Simulation summary

With r²SCAN, we obtain for ZnPt4Pd3 (C2/m, No. 12) an electrons per atom (filled shells, Pd 4d) of 9.3, a band centre from the Fermi level (filled shells, Pd 4d) of -2.64 eV, an electrons per atom (filled shells, Pt 5d) of 9.0, a band centre from the Fermi level (filled shells, Pt 5d) of -3.29 eV, an electrons per atom (filled shells, Zn 3d) of 10 and a band centre from the Fermi level (filled shells, Zn 3d) of -7.24 eV.
Calculations on SnAu14Ni (Amm2, No. 38) with r²SCAN yield an electrons per atom (filled shells, Sn 5p) of 2.9 and a band centre from the Fermi level (filled shells, Sn 5p) of -4.54 eV.
Calculations on C6N2Se2S2Cl2 (P2_1/c, No. 14) with r2SCAN+rVV10 yield an electrons per atom (filled shells, C 2p) of 2.4, a band centre from the valence band top (filled shells, C 2p) of -6.70 eV, an electrons per atom (filled shells, N 2p) of 3.5, a band centre from the valence band top (filled shells, N 2p) of -4.88 eV, an electrons per atom (filled shells, Se 4p) of 3.4 and a band centre from the valence band top (filled shells, Se 4p) of -4.16 eV.
With r2SCAN+rVV10, we obtain for C6H4F2 (P2_1/c, No. 14) an electrons per atom (filled shells, C 2p) of 2.7, a band centre from the valence band top (filled shells, C 2p) of -4.76 eV, an electrons per atom (filled shells, H 1s) of 0.7, a band centre from the valence band top (filled shells, H 1s) of -5.82 eV, an electrons per atom (filled shells, F 2p) of 5.3 and a band centre from the valence band top (filled shells, F 2p) of -5.66 eV.
With r²SCAN, we obtain for β-Zn3As2O6 an electrons per atom (filled shells, Zn 3d) of 9.9, a band centre from the valence band top (filled shells, Zn 3d) of -4.61 eV, an electrons per atom (filled shells, As 4s) of 1.3, a band centre from the valence band top (filled shells, As 4s) of -6.64 eV, an electrons per atom (filled shells, As 4p) of 1.7 and a band centre from the valence band top (filled shells, As 4p) of -3.62 eV.
Calculations on Rb6O2BrCl (Cmmm) with r2SCAN+rVV10 yield an electrons per atom (filled shells, Cl 3p) of 5.7 and a band centre from the valence band top (filled shells, Cl 3p) of -4.53 eV.
With r²SCAN, we obtain for SnAgCu2 (Fm-3m, No. 225) an electrons per atom (filled shells, Cu 3d) of 9.8, a band centre from the Fermi level (filled shells, Cu 3d) of -3.36 eV, an electrons per atom (filled shells, Ag 4d) of 9.8, a band centre from the Fermi level (filled shells, Ag 4d) of -5.45 eV, an electrons per atom (filled shells, Sn 5s) of 1.6 and a band centre from the Fermi level (filled shells, Sn 5s) of -8.10 eV.
With r²SCAN, we obtain for FeMn2GeN (P4/mmm, No. 123) an electrons per atom (filled shells, Mn 3d) of 5.6, a band centre from the Fermi level (filled shells, Mn 3d) of -3.10 eV, an electrons per atom (filled shells, Fe 3d) of 6.6, a band centre from the Fermi level (filled shells, Fe 3d) of -2.93 eV, an electrons per atom (filled shells, Ge 4s) of 1.6 and a band centre from the Fermi level (filled shells, Ge 4s) of -9.37 eV.
With r²SCAN, we obtain for SnIn2Ba5 (I4/mcm, No. 140) an electrons per atom (filled shells, Ba 5p) of 6.0, a band centre from the Fermi level (filled shells, Ba 5p) of -14.32 eV, an electrons per atom (filled shells, In 5s) of 1.5, a band centre from the Fermi level (filled shells, In 5s) of -5.01 eV, an electrons per atom (filled shells, In 5p) of 3.1 and a band centre from the Fermi level (filled shells, In 5p) of -0.97 eV.
With r²SCAN, we obtain for InZn4Mg (F-43m, No. 216) an electrons per atom (filled shells, Zn 3d) of 10, a band centre from the Fermi level (filled shells, Zn 3d) of -8.08 eV, an electrons per atom (filled shells, In 5s) of 1.7, a band centre from the Fermi level (filled shells, In 5s) of -5.86 eV, an electrons per atom (filled shells, In 5p) of 3.3 and a band centre from the Fermi level (filled shells, In 5p) of -3.92 eV.
With r²SCAN, we obtain for CuYbPbSe3 (Pnma, No. 62) an electrons per atom (filled shells, Cu 3d) of 9.7, a band centre from the Fermi level (filled shells, Cu 3d) of -2.08 eV, an electrons per atom (filled shells, Se 4p) of 4.6 and a band centre from the Fermi level (filled shells, Se 4p) of -2.54 eV.
Calculations on V2W2Mo5 (P-1) with r²SCAN yield an electrons per atom (filled shells, V 3d) of 3.9, a band centre from the Fermi level (filled shells, V 3d) of -1.65 eV, an electrons per atom (filled shells, W 5d) of 4.9, a band centre from the Fermi level (filled shells, W 5d) of -2.90 eV, an electrons per atom (filled shells, Mo 4d) of 5.2 and a band centre from the Fermi level (filled shells, Mo 4d) of -2.73 eV.
With r²SCAN, we obtain for NiHoGe3 (Cmmm, No. 65) an electrons per atom (filled shells, Ge 4p) of 2.8 and a band centre from the Fermi level (filled shells, Ge 4p) of -3.83 eV.
With r²SCAN, we obtain for SnAg2La5 (I4/mcm, No. 140) an electrons per atom (filled shells, La 5d) of 2.2, a band centre from the Fermi level (filled shells, La 5d) of -1.34 eV, an electrons per atom (filled shells, La 4f) of 0.1, a band centre from the Fermi level (filled shells, La 4f) of -1.09 eV, an electrons per atom (filled shells, Ag 4d) of 9.7 and a band centre from the Fermi level (filled shells, Ag 4d) of -5.18 eV.
Calculations on Rb3AsCl7 (P4/mbm) with r2SCAN+rVV10 yield an electrons per atom (filled shells, Rb 4p) of 6.0, a band centre from the valence band top (filled shells, Rb 4p) of -9.47 eV, an electrons per atom (filled shells, As 4s) of 1.7, a band centre from the valence band top (filled shells, As 4s) of -10.85 eV, an electrons per atom (filled shells, As 4p) of 2.3 and an electrons per atom (filled shells, Cl 3p) of 5.5.
With r2SCAN+U+rVV10, we obtain for Fe2RhI8 (Cm) an electrons per atom (filled shells, Fe 3d) of 6.2, a band centre from the valence band top (filled shells, Fe 3d) of -4.90 eV, an electrons per atom (filled shells, Rh 4d) of 8.1, a band centre from the valence band top (filled shells, Rh 4d) of -2.22 eV, an electrons per atom (filled shells, I 5p) of 5.3 and a band centre from the valence band top (filled shells, I 5p) of -2.11 eV.
With r2SCAN+rVV10, we obtain for C16H16O14U (P-1, No. 2) an electrons per atom (filled shells, C 2p) of 2.5, a band centre from the valence band top (filled shells, C 2p) of -4.93 eV, an electrons per atom (filled shells, O 2p) of 4.7 and a band centre from the valence band top (filled shells, O 2p) of -3.88 eV.
With r2SCAN+rVV10, we obtain for CuBi2AgSe4 (Pmn2_1, No. 31) an electrons per atom (filled shells, Ag 4d) of 9.8, a band centre from the valence band top (filled shells, Ag 4d) of -3.74 eV, an electrons per atom (filled shells, Bi 6s) of 1.9, a band centre from the valence band top (filled shells, Bi 6s) of -11.03 eV, an electrons per atom (filled shells, Bi 6p) of 2.4 and an electrons per atom (filled shells, Cu 3d) of 9.7.
Calculations on TlLiCs2Br5 (Cmc2_1, No. 36) with r2SCAN+rVV10 yield an electrons per atom (filled shells, Cs 5p) of 6.0, a band centre from the Fermi level (filled shells, Cs 5p) of -7.50 eV, an electrons per atom (filled shells, Tl 6s) of 1.5, a band centre from the Fermi level (filled shells, Tl 6s) of -5.15 eV, an electrons per atom (filled shells, Tl 6p) of 1.2 and an electrons per atom (filled shells, Br 4p) of 5.6.
With r²SCAN, we obtain for SnIn5Mg (P4/mmm, No. 123) an electrons per atom (filled shells, Sn 5p) of 2.4 and a band centre from the Fermi level (filled shells, Sn 5p) of -3.02 eV.
With r²SCAN, we obtain for RhLaAsN (P4/nmm, No. 129) an electrons per atom (filled shells, As 4s) of 1.3, a band centre from the Fermi level (filled shells, As 4s) of -12.37 eV, an electrons per atom (filled shells, As 4p) of 3.0, a band centre from the Fermi level (filled shells, As 4p) of -5.44 eV, an electrons per atom (filled shells, N 2p) of 3.9 and a band centre from the Fermi level (filled shells, N 2p) of -4.11 eV.
Calculations on Fe2Pt (Fd-3m) with r²SCAN yield an electrons per atom (filled shells, Fe 3d) of 6.7, a band centre from the Fermi level (filled shells, Fe 3d) of -2.74 eV, an electrons per atom (filled shells, Pt 5d) of 9.0 and a band centre from the Fermi level (filled shells, Pt 5d) of -3.53 eV.
Calculations on MgCu4Al3 (P4/mmm) with r²SCAN yield an electrons per atom (filled shells, Cu 3d) of 9.7, a band centre from the Fermi level (filled shells, Cu 3d) of -4.26 eV, an electrons per atom (filled shells, Al 3p) of 2.8 and a band centre from the Fermi level (filled shells, Al 3p) of -4.37 eV.
With r²SCAN, we obtain for Ga4Ir5La2 (Fmmm, No. 69) an electrons per atom (filled shells, Ga 4s) of 1.1, a band centre from the Fermi level (filled shells, Ga 4s) of -7.17 eV, an electrons per atom (filled shells, Ga 4p) of 2.1 and a band centre from the Fermi level (filled shells, Ga 4p) of -3.47 eV.